First-principles data

formula & space group & method & calculated E$_{gap}$ [eV] \\
\hline
ordered Ta$_{3}$Ge$_{0.5}$Si$_{0.5}$ & #200 & r²SCAN+rVV10 & 0.0 \\
Hg3ZnTe4 & P-4m2 & DFT-HSE06 & 0.2 \\